Calculated properties

| crystal | space group | theory | density of states within about 0.4 eV of the Fermi level [states/eV per atom] | spin polarisation near the Fermi level [%] | largest spin moment on one atom [μB] |
|---|---|---|---|---|---|
| ScIrBa2O6 | #139 | r2SCAN meta-GGA | 0.290 | -83.79 | 1.116 |